Simulation summary

| Crystal | System | Method | Remark | Initial-state ΔBE(In 1s) vs. the In mean in the defect-free film [eV] | In 1s binding energy shift without final-state effects, relative to the same atom in the absence of the defect [eV] |
|---|---|---|---|---|---|
| amorphous In-Ga oxide (In:Ga = 2:1) | In atom (neighbours O at 2.20, 2.22, 2.29, 2.31 and 2.38 Å; H at 1.90 Å; nearest metal Ga at 3.31 Å; 1.9 Å from the defect) at an O vacancy holding one H (charge +1; as H on metal; the missing O was bonded to 4 In; nearest metals In at 2.2 Å, In at 2.2 Å, In at 2.4 Å, In at 2.6 Å and In at 3.6 Å) | r²SCAN | not checked against measurements; a learned potential made the glass; without the cell's charged background, about 0.2 eV higher per unit of positive charge; with the core hole its sign may differ | 0.84 | 0.21 |